Computed values

According to r2SCAN, an extra Co atom in amorphous ZrO2 (charge +1, mean over cells' lowest sites) (remark: this method missed its lab check; a learned potential made the glass) has a NN distance around Co of 1.97 Å.